When a Si dangling bond (backed by three O) with added OH near the interface of SiO2 on Si0.75Ge0.25(110) strained to Si (at a depth of 4.3 Å in amorphous SiO2 from interface 2) is calculated with r2SCAN (remark: one site in one model; shallow levels aren't counted; a lower structure may be missing), the stable charge from the valence band maximum to the conduction band minimum of Si0.75Ge0.25 is 0.00 e. When a Si dangling bond (backed by two Ge and one Si) with added CH3 near the interface of HfO2/SiO2 on Si0.75Ge0.25(001) strained to Si (0.6 Å into the Si0.75Ge0.25 from interface 4, lower (001) face of Si0.75Ge0.25 against SiO2) is calculated with HISS (remark: one site in one model; shallow levels aren't counted; a lower structure may be missing), the stable charge from the valence band maximum to the conduction band minimum of Si0.75Ge0.25 is 0.00 e.